{"compound": "Lu3In3SnTe7", "space_group": "R3, no. 146", "method": "r2SCAN+rVV10", "formation energy from the elements [eV/atom]": -0.90}
{"compound": "Ca5MgSe", "space_group": "R3m, no. 160", "method": "r2SCAN", "formation energy from the elements [eV/atom]": -0.57}